With SevenNet-0 (machine-learned potential), we obtain for ordered CdSe0.5Te0.5 (Pmn2_1) a volume of 33 Å³ per atom.
Calculations on Fe2PtNi (R-3m) with HSE12s yield a calculated band gap of 0.0 eV.
Calculations on Y3Pd2Ga (P4/mmm) with r2SCAN yield a density of states within about 0.4 eV of the Fermi level of 0.557 states/eV per atom.
Calculations on Li4Sr2AsPH2 (Amm2) with WC yield a volume of 16 Å³ per atom.
With MACE-MPA-0 (machine-learned potential), we obtain for Mo6CuPt (Pm-3) a formation energy of 0.0 eV per atom.
Calculations on the Sr2IrZn(11-20) surface (R3m) (19.5 Å film) with PBEsol yield a density of states within about 0.2 eV of the Fermi level of 0.647 states/eV per atom.
Calculations on ZrFe2Al (Immm) with HSEsol (remark: doubtful: the cells may be in different spin or electronic states, so their differences needn't come from the stated change) yield a magnetic moment of 1.3 μB per atom.
With PBEsol+DMFT, we obtain for a (100) film of ScMnSi (about 8 Å thick (on the ordered crystal's own axes), with Fe for the outermost Mn) a calculated band gap of 0.0 eV.
Calculations on a tantalum-on-titanium substitution (TaTi) in ZrTi2Te6 (P-31m) (1 in 6) with r2SCAN+rVV10 yield a substitution energy of 1.4 eV.
With r2SCAN, we obtain for a copper-on-palladium substitution (CuPd) (site 3 of 4) in HfPd9Zn2 (P4/mmm) (1 in 18) a density of states within about 0.4 eV of the Fermi level of 0.683 states/eV per atom.
With r2SCAN, we obtain for Ca3Pt6B2Si (C2/m) a density of states within about 0.4 eV of the Fermi level of 0.320 states/eV per atom.
Calculations on MnPtPdNi5 (P4/mmm) with r2SCAN yield a density of states within about 0.4 eV of the Fermi level of 0.939 states/eV per atom, a spin polarisation near the Fermi level of -54.39 % and a largest spin moment on one atom of 3.726 μB.
With PET-OMat-S (machine-learned potential), we obtain for a silver-on-nickel substitution (AgNi) in BaNiGa2 (Cmcm) (1 in 8) a substitution energy of 0.4 eV.
Calculations on the MnCo3Ga4(110) surface (P4/mmm) (5.9 Å film) with PBEsol (remark: doubtful: the cells may be in different spin or electronic states, so their differences needn't come from the stated change) yield a magnetic moment of 0.4 μB per atom.
With r2SCAN, we obtain for the Ca2HfPbO6(010) surface (P2_1/c) (5.8 Å film) a surface energy of 1.2 J/m².
Calculations on HfZr3N (Pm-3m) with MACE-MPA-0 (machine-learned potential) yield a volume of 19 Å³ per atom.